Computed values

r2SCAN+rVV10 gives MgIn2SnAs4(0 0 1) surface [I-42m] (half a layer of In termination above 2 As, from the bulk band edges) an ionization energy of 5.0 eV.
HSE06 gives the (11-20) surface of CaP [P-62m] (ending in Ca over 2 Ca and 6 P, from the bulk band edges) (remark: The ionisation energy lies outside the usual range, so it may be wrong) an ionization energy of 1.9 eV.
r2SCAN+rVV10 predicts that Sn2WO5(0 1 0) surface [P2_1/c] (O termination above Sn, from the bulk band edges) has an ionization energy of 6.2 eV.
r2SCAN+rVV10 gives Bi2InS4Cl(2 0 -3) surface [C2/m] (S termination above half a layer of Cl, S and Bi, from the bulk band edges) an ionization energy of 7.0 eV.
r2SCAN predicts that BaSi6ON8(1 1 0) surface [Imm2] (half a layer of Ba termination above N, from the bulk band edges) has an ionization energy of 4.9 eV.
r2SCAN predicts that silver tellurate(0 0 1) surface [C2/c] (half a layer of Ag termination above O, from the bulk band edges) has an ionization energy of 5.9 eV.
HSE06 gives BeSnAsP(2 0 -1) surface [Cc] (P termination above Sn, from the bulk band edges) an ionization energy of 5.5 eV.
HSE06 predicts that Zn3BeTe4(2 1 0) surface [P-43m] (half a layer of Zn termination above Te, Zn (out of ZnBe) and Te, from the bulk band edges) has an ionization energy of 5.2 eV.
r2SCAN+U gives the (110) surface of K2NaMoF6 [Fm-3m] (ending in 2 F over K2NaMoF2, from the bulk band edges) an ionization energy of 5.8 eV.
HSE06 gives the (02-21) surface of Ag3VSe3S [R3m] (ending in V over S, from the bulk band edges) an ionization energy of 4.9 eV.
HSE06 gives NaMoSbO5(1 1 0) surface [P2_1/c] (O termination above O, O, Mo and MoSbO, from the bulk band edges) an ionization energy of 8.4 eV.
HSE06 gives the (001) surface of Ca2AlMoO6 [P21/c] (ending in 2 O over AlMo, from the bulk band edges) an ionization energy of 5.1 eV.
r2SCAN+rVV10 gives Ba2BiAlS5(0 1 0) surface [Cmc2_1] (S termination above Bi, from the bulk band edges) an ionization energy of 5.6 eV.
HSE06 gives the (001) surface of Bi3AsTe3 [P21/m] (ending in Te over BiTe, from the bulk band edges) an ionization energy of 4.9 eV.
HSE06 gives BaBOF3(0 1 0) surface [P2_1/c] (F termination above B, from the bulk band edges) an ionization energy of 11.1 eV.
HSE06 predicts that Cu2InBSe4(1 0 2) surface [I-4] (Se termination above Cu2InBSe2, from the bulk band edges) has an ionization energy of 5.7 eV.
HSE06 gives Hg2BeTe3(1 1 0) surface [Cmc2_1] (Te termination above HgBeTe, from the bulk band edges) an ionization energy of 5.3 eV.
HSE06 gives Ba2MoO5(0 0 1) surface [P1] (O termination above Ba, O and Ba, from the bulk band edges) an ionization energy of 5.7 eV.
r2SCAN predicts that Al5C3N(10-10) surface [P6_3/mmc] (Al3C2 termination above Al4C2N2, from the bulk band edges) has an ionization energy of 4.8 eV.
HSE06 gives KAlTe2(1 0 0) surface [I4/mcm] (Te termination above KAl, from the bulk band edges) an ionization energy of 5.9 eV.
HSE06 predicts that the (110) surface of Gd2MoO6 [C2/c] (ending in O over O, O, Mo, 2 O, Gd and O, from the bulk band edges) has an ionization energy of 8.6 eV.
HSE06 gives Ba3ZrSn2O9(01-11) surface [P-3m1] (Ba3O3 termination above ZrSn2O6, from the bulk band edges) an ionization energy of 4.8 eV.
r2SCAN gives Mg2Ti3O8(1 0 0) surface [C2/m] (Mg termination above 4 O, from the bulk band edges) an ionization energy of 5.9 eV.
r2SCAN gives the (10-11) surface of Ti2FeNiSb2 [R3m] (ending in Sb over Ti and Ni, from the bulk band edges) an ionization energy of 4.9 eV.